formula & symmetry & theory & surface energy [J/m2] \\
\hline
ZnIn$_2$Ga$_2$As$_4$Te(101) & P1 & r²SCAN+rVV10 & 0.7 \\